{"compound": "thermal ALD of Ir on Ir(111) using Ir(Me-amd)(CO)₂ and H₂", "system": "doses: 10 Pa for 2 s then 100 Pa for 10 s, with 5 s purges, Me-amd: N,N'-dimethylacetamidinate", "method": "a mean-field microkinetic model on optB88-vdW//rev-vdW-DF2 (worse than guessing on published processes)", "remark": "this model missed its lab check; the model has no sink for the precursor's carbon, so any that stays limits growth; no growth of Ir; that may be false, as this functional puts deposition too far uphill; not yet steady", "net growth per cycle (GPC) of Ir at 100 °C [atoms/nm²]": 0.061}